First-principles data

HSE06 on r2SCAN geometries run on amorphous InGaZnO4 (cooled at 270 K/ps), Ga atom (bonded to 4 O; 3.00 Å from the defect) at an O vacancy (charge +2; the missing O was bonded to 1 Ga and 2 Zn; nearest metals Ga at 2.0 Å, Ga at 3.0 Å, Zn at 3.0 Å, Zn at 3.0 Å and Ga at 3.1 Å) (remark: such values missed their lab check; a learned potential made the glass; includes a lasting rearrangement of the glass) finished: ⁷¹Ga NMR quadrupolar coupling parameter C_Q = 17.3 MHz